When neutral Fᵢ in H₂CuSeO₅ [P1̄, #2] (36-atom supercell) is calculated with r2SCANh, the theoretical energy separation between the highest filled and lowest empty states is 0.873 eV, the net magnetic moment of the simulation cell (spin only) is 3 μB and the highest spin moment of any atom is 0.842 μB.
When Pd_Ge in GeBi₂Te₄ [R3̄m, #166] (1 out of 4) is calculated with HSE06, the theoretical energy separation between the highest filled and lowest empty states is 0.398 eV, the net magnetic moment of the simulation cell (spin only) is 2 μB and the highest spin moment of any atom is 0.700 μB.
We ran MS0 on Bi2Sb2Te3 [R-3m] and found that its theoretical energy separation between the highest filled and lowest empty states is 0.000 eV.
When Sn_Sb (site 1 of 3) in SbTe [P3̄m1, #164] (1 out of 24) is calculated with TM, the theoretical energy separation between the highest filled and lowest empty states is 0.000 eV.
When Li_Mg (4-fold site) in magnesium boron nitride [P4/mmm, #123] (1 out of 24) is calculated with TASK, the theoretical energy separation between the highest filled and lowest empty states is 0.000 eV.
When Ge_Al in a sheet of MgAl₂Se₄ (1 out of 8) is calculated with HSE06, the theoretical energy separation between the highest filled and lowest empty states is 0.000 eV.
We ran MS0 on neutral Se_S in Ag₂HgGeS₂Se₂ [C2, #5] (32-atom supercell) and found that its theoretical energy separation between the highest filled and lowest empty states is 0.179 eV.
We ran GFN1-xTB (tight binding) on Co_Si (site 2 of 7) in Ge₇Si₇C₂ [P1, #1] (1 out of 14) and found that its theoretical energy separation between the highest filled and lowest empty states is 0.000 eV.
We ran HSE06 on a neutral Si-on-Ge antisite (next to 1 Ge, 1 Si and 2 Sn) in Sn5Ge2Si9 [P1] (32-atom cell) and found that its theoretical energy separation between the highest filled and lowest empty states is 0.072 eV.
We ran HSE06 on neutral V_La in LaAs₅ [P2₁/m, #11] (36-atom supercell) and found that its theoretical energy separation between the highest filled and lowest empty states is 0.000 eV.
We ran HSE06+D3(BJ) on Bi_Sn (site 2 of 4) in Sn₄GeS₄Se₆ [P3m1, #156] (1 out of 12) and found that its theoretical energy separation between the highest filled and lowest empty states is 0.000 eV.
We ran PBEsol on neutral V_In (site 5 of 5) in In₅GaP₄Sb₂ [P3m1, #156] (36-atom supercell) (remark: doubtful: the moment doesn't fit the electron count, so bands are partly filled on this k-mesh) and found that its theoretical energy separation between the highest filled and lowest empty states is 0.000 eV.
We ran HSE06 on neutral V_Ge (next to 3 Ge and 1 Si) in Ge₃Si [Pmmn, #59] (32-atom supercell) and found that its theoretical energy separation between the highest filled and lowest empty states is 0.000 eV.
We ran HSE06 on P_N (site 3 of 4) in Sc₆GaN₇ [I4/mmm, #139] (14.3% P substitution) (remark: doubtful: the k-points may have missed a band edge, or a crossing of bands) and found that its theoretical energy separation between the highest filled and lowest empty states is 0.088 eV.
We ran HSE06 on S substituting for N in CaPdBN [P4/nmm] (1 in 8) (remark: doubtful: the cell isn't fully relaxed) and found that its theoretical energy separation between the highest filled and lowest empty states is 0.000 eV.
We ran vdW-DF3-opt1 on h-gallium telluride and found that its theoretical energy separation between the highest filled and lowest empty states is 0.037 eV.